Formula & Case & Theory & Remark & Result \\
\hline
formation of Hhfac* and HCOO* from hfac* and HCOOH* on Ru(0001) & Hhfac: hexafluoroacetylacetone (enol), hfac: hexafluoroacetylacetonate & harmonic transition-state theory on r²SCAN+rVV10//rev-vdW-DF2 & the same calculation in rev-vdW-DF2 missed its lab check on barriers; a lower minimum lies just before the saddle & log10 of the forward rate constant in s⁻¹ (200 °C, per site at unit coverages) 12.1; log10 of the forward rate constant in s⁻¹ (300 °C, per site at unit coverages) 12.1; log10 of the forward rate constant in s⁻¹ (400 °C, per site at unit coverages) 12.1 \\
*CHC(CH)N → *CHCCH + *N over Mo(111) & - & harmonic transition-state theory on rev-vdW-DF2 & this method missed its lab check on barriers & log10 of the forward rate constant in s⁻¹ (200 °C) 6.4; log10 of the forward rate constant in s⁻¹ (300 °C) 7.6; log10 of the forward rate constant in s⁻¹ (400 °C) 8.5; log10 of the backward rate constant in s⁻¹ (300 °C, per site at unit coverages) 1.6 \\
formation of Hhfac* and OH* from hfac* and H₂O* on Rh(211) & Hhfac: hexafluoroacetylacetone (enol), hfac: hexafluoroacetylacetonate & harmonic transition-state theory on optB88-vdW//rev-vdW-DF2 & the same calculation in rev-vdW-DF2 missed its lab check on barriers & log10 of the forward rate constant in s⁻¹ (200 °C, per site at unit coverages) 8.1; log10 of the forward rate constant in s⁻¹ (300 °C, per site at unit coverages) 8.7; log10 of the forward rate constant in s⁻¹ (400 °C, per site at unit coverages) 9.0; log10 of the backward rate constant in s⁻¹ (300 °C, per site at unit coverages) 7.1 \\